First-principles data

Task: estimate the a mean-field microkinetic model on rev-vdW-DF2 (worse than guessing on published processes) result for thermal ALD of Ru on Ru(0001) using (ethylbenzene)(1,3-cyclohexadiene)Ru(0) followed by O3 (doses: 10 Pa for 2 s then 100 Pa for 10 s, with 5 s purges, PhEt: ethylbenzene, chd: 1,3-cyclohexadiene) (remark: this model missed its lab check; the model has no sink for the precursor's carbon, so any that stays limits growth; self-limited growth).
Answer: net Ru growth per cycle at 300 °C 2.5 atoms/nm² and net Ru growth per cycle at 400 °C 2.9 atoms/nm²

Task: estimate the rev-vdW-DF2 result for the splitting of CH2NH2* into CH2* and NH2* on the NbSi2(10-12) surface with silicon as the outermost layer.
Answer: d(C–N) at the transition state for the bond being cleaved 2.10 angstrom, modulus of the imaginary harmonic frequency of the transition structure on a rigid slab 380 1/cm, net charge on the adsorbate at the saddle point (Bader partitioning) -0.86 e and ZPE(TS) − ZPE(reactant state) -0.14 eV

Task: estimate the r²SCAN on HSE06 geometries result for Li on Ga's site in wurtzite GaN (space group P63mc) (charge +1, spin 3/2, about Cs symmetry, nucleus: Ga with 4 N at 1.93 to 1.95 Å, 1.95 Å from the atom with the most spin) (remark: a lower, rearranged state exists; the ground state is unsure; the isotropic part lacks core polarization; in a test radical the isotropic part was over 25% off the all-electron value).
Answer: Fermi contact term for ⁶⁹Ga -33.1 MHz and dipolar hyperfine coupling T(⁶⁹Ga) (A∥ = A_iso + 2T) 0.45 MHz

Task: estimate the r²SCAN result for polar orthorhombic ZrO2 (space group Pca2_1) with 6.25% of the cations replaced by Gd and 6.25% by Ta (stress-free, one quasi-random Zr28Gd2Ta2O64 cell, single domain, axis 1 the long one and 3 along the polarization as counted from fluorite) (remark: not checked against measurements).
Answer: piezoelectric stress constant e33 -1.59 C/m2, piezoelectric stress constant e31 -2.11 C/m2, piezoelectric stress constant e32 -1.92 C/m2, piezoelectric stress constant e15 -0.31 C/m2 and piezoelectric stress constant e24 0.78 C/m2

Task: estimate the r²SCAN+rVV10 result for the etch step *ZnCl + HCl(g) → *ZnCl-Cl + H (on 1 O) (HCl splitting its H-Cl bond; once the site has reacted with 1 HCl) on bare amorphous InGaZnO4 (at a site with one Zn that starts bonded to O at 1.96, O at 1.97, O at 2.05 and Cl at 2.30 Å, 1.16 nm² cell) (remark: one patch of a glass that a learned potential made; the reference surface relaxed to a lower form; charges from the smooth valence density).
Answer: summed Bader partial charge of the atoms supplied by the gas (transition state) -0.08 e and Σq_Bader (gas-derived atoms, products adsorbed) 0.02 e

Task: estimate the RPBE//rev-vdW-DF2 result for the surface reaction Al(N(CH3)2)2Cl(ads) → Al(N(CH3)2)2(ads) + Cl(ads) on aluminum-terminated γ-TiAl(110) (remark: this method puts whole depositions too far uphill).
Answer: ΔrE for separately adsorbed species 0.19 eV

Task: estimate the DD-r²SCAN result for interstitial H next to interstitial H in 4H-SiC (space group P63mc) (in its lowest form at each charge) (remark: the pair may not be bound; not checked against measurements).
Answer: lowest principal elastic dipole moment at charge +2 and EF = Ev (positive sign: defect expands the lattice) 2.8 eV, middle of the three eigenvalues of the elastic dipole P, charge state q = +2, Fermi level pinned at the VBM, P > 0 for expansion 12.0 eV and maximum principal elastic dipole, charge +2, EF − E_VBM = 0 (positive for expansion) 12.6 eV

Q: What does r²SCAN+SOC give for LuRuGe (space group Pnma) (r2SCAN structure, axes b < a < c)?
A: The ballistic conductance per unit area across the (001) plane is 0.469 ×10¹⁵ S/m², the ballistic conductance per unit area across the (100) plane is 0.320 ×10¹⁵ S/m², the ballistic conductance per unit area across the (010) plane is 0.624 ×10¹⁵ S/m², the ballistic conductance per unit area across the (110) plane is 0.557 ×10¹⁵ S/m², the ballistic conductance per unit area across the (101) plane is 0.414 ×10¹⁵ S/m² and the ballistic conductance per unit area across the (011) plane is 0.602 ×10¹⁵ S/m².

Task: estimate the HSE result for interstitial N in monoclinic HfO2 (space group P21/c) (net spin 1 μB at charge +2 and 0 μB at charge +1) (remark: the host also self-traps holes; from an extrapolated curve; such barriers missed their lab check, and real ones can be far lower).
Answer: classical thermal barrier for hole capture from the 1D configuration-coordinate model, starting charge state +1 0.01 eV

Q: What does r²SCAN+rVV10 give for (Mg, Hf)-codoped w-GaN with Mg on 16.7% and Hf on 16.7% of cation sites ((0001) film at +2% biaxial strain, one quasi-random Ga32Mg8Hf8N48 cell)?
A: The mean basal-plane Born effective charge of N (⊥ c) is -2.71 e and the average Born effective charge of N, ∥ c is -2.92 e.

Task: estimate the rev-vdW-DF2 result for the surface reaction WCl6(ads) + B(ads) → WCl5(ads) + BCl(ads) on W(110) (remark: this method puts whole depositions too far uphill).
Answer: ΔrE for separately adsorbed species -3.40 eV

Task: estimate the HSE result for lithium replacing zinc (Li(Zn)) in ZnO (charge -1).
Answer: smallest eigenvalue of the on-site force-constant matrix of Li 4.2 eV/Å², intermediate principal value of the onsite force-constant tensor Φii of the lithium atom 4.5 eV/Å² and on-site force constant of Li along the stiffest direction 4.5 eV/Å²

Task: estimate the RPBE result for an interlayer of oxygen (15 atoms/nm²) sandwiched between two (111) surfaces of L1_2-ordered Al3Sc (listed from the bottom up, close-packed rows parallel, the two leads twinned) (remark: the same calculation in r2SCAN missed its lab check; an idealized interface; the parted faces rebuild; a lower structure may exist).
Answer: interface-stack work of separation, weakest plane 0.92 J/m^2

Q: What does HSE06 (relaxed in HSE06) give for H at an interstitial site in amorphous In-Ga-Zn oxide (In:Ga:Zn = 2:1:1 at. ratio) (171-atom sample no. 2, Fermi level at the conduction band minimum, against ½H2) (remark: a learned potential made the glass; the activation energy is too high, to judge by measurements)?
A: The E_form,min + E_mig (long-range), charge +1 is 0.15 eV.

Task: estimate the B3LYP-D4/C-PCM result for wet-chemical oxidation of the Ge-H bond in GeH(GeH3)(OH)-H (cluster model for Ge) with an aqueous H2O2 solution (3 further explicit waters, etchant at 1 mol/L, one-step oxidation) (remark: this method missed its lab check; B3LYP-D4 and ωB97M-V disagree, so the saddle may be misplaced; ωB97M-V's barriers for Ge and SiGe are far above those from measured etch rates).
Answer: ΔG at 25 °C from the lower to the upper of the two points defining the ωB97M-V barrier 112.6 kJ/mol

Task: estimate the GGA-PBEsol result for w-GaN:Sc with Sc at 33.3% of cation sites ((0001) film at +1% biaxial strain, one quasi-random Ga32Sc16N48 cell, single domain) (remark: not checked against measurements).
Answer: elastic tensor component C11 265 GPa, elastic tensor component C12 130 GPa, elastic tensor component C13 117 GPa, elastic tensor component C33 199 GPa and elastic tensor component C44 77 GPa